Simulation summary

Crystal & Case & Theory & Remark & Result \\
\hline
otherwise unpassivated Si(001)-(2×1) with Ge in the topmost layer & reaction SiCl2* → SiCl* + Cl* (decomposition of an adsorbed fragment; the group's Cl moves to a surface Ge atom that is bonded to its site) bridging neighbouring atoms of two dimers in one row (Ge and Ge), A = 2.36 nm² per surface cell & transition-state theory on rev-vdW-DF2//r2SCAN+rVV10 & r2SCAN+rVV10 missed its lab check on barriers; the reference surface relaxed to a lower form & log10 of the rate constant of crossing the barrier in s⁻¹ (400 °C) 8.1; log10 of the rate constant of crossing the barrier in s⁻¹ (600 °C) 9.1; log10 of the rate constant of crossing the barrier in s⁻¹ (800 °C) 9.8; log10 of the rate constant of crossing the barrier in s⁻¹ (1000 °C) 10.3 \\
H-covered Si(001)-2×1 & reaction SnH4(g) + H* → SnH3* + H2(g) (exchange with a surface group; the molecule's Sn atom gives one of its own H atoms to the leaving group, and takes the surface's) at a surface Si atom, A = 2.36 nm² per surface cell & transition-state theory on HSE06-D3(BJ)//r2SCAN+rVV10 & not checked against measurements & log10 of the rate constant of crossing the barrier in s⁻¹ (from the adsorbed state, 800 °C) 4.5; log10 of the rate constant of crossing the barrier in s⁻¹ (from the adsorbed state, 1000 °C) 6.0 \\
a-SiO2 with 4.1 OH/nm² & etch step (*O)3Si(OH) + HF(g) + H2O(g) → (*O)3SiF + H2O(g) + H2O(g) (HF replacing OH, with H2O as the proton's relay), site with one Si atom initially bonded to four O atoms (1.60, 1.63, 1.64, 1.64 Å), 1.45 nm² surface cell & transition-state theory on rev-vdW-DF2//r2SCAN+rVV10 & r2SCAN+rVV10 missed its lab check on barriers; one patch of a glass that a learned potential made; one site of one small amorphous model; the products lie above the transition state; the surface is metastable, as it has a lower form & log10 of the rate constant of crossing the barrier in s⁻¹ (from the adsorbed state, 25 °C) -1.5; log10 of the rate constant of crossing the barrier in s⁻¹ (from the adsorbed state, 250 °C) 4.4; log10 of the rate constant of crossing the barrier in s⁻¹ (from the adsorbed state, 600 °C) 7.5 \\